ZrSeTe (P63mc), sheet, 2 layers by r²SCAN+D3(BJ) → electron affinity (EA) 4.94 eV
stannite HgCu₂GeTe₄(100) slab, 9.2 Å film by HSE06 → calculated direct gap Eg,dir 0.539 eV
Ag6Cd2HgSn3S6Se6 (P1) by r2SCAN → average volume per atom 26.3 Å3/atom
Mo₃S₃Se₂Te (P3m1), Teᵢ⁰ center, 36-atom cell by r2SCAN (remark: doubtful) → total magnetization of the cell 0.115 Bohr magnetons, largest on-site spin moment 0.035 Bohr magnetons
ordered SnMoS₂.₅Se₁.₅ (Cm) by rVV10 → average volume per atom 22.8 Å3/atom
Hf4AuSnN2 (P-6m2), (11-20) surface, 6.5 Å film by optPBE-vdW (remark: doubtful: it includes the strain energy of another functional's geometry) → surface energy per unit area 1.76 J m⁻²
AgAu₂Pd₅ (Pbam), V_{Au}⁰ center, 32-atom cell, from the pure elements by r²SCAN+SOC (remark: doubtful: it includes the strain energy of another functional's geometry) → energy of formation 1.71 eV
AgMg₃Ba₄(110) slab (P4/mmm), 11.9 Å film by r2SCAN → average nearest-neighbor distance ⟨dNN⟩ 3.528 angstrom, geometric slab thickness excluding atomic radii 9.715 angstrom, shortest interatomic distance 3.358 angstrom